DFT results

Task: estimate the GGA-PBEsol result for a (010) film of CdNiF4 (thickness ≈ 10 Å, indexed as {110} in the underlying tetragonal cell, H substituted for the outermost F).
Answer: magnetic moment 0.18 μB/atom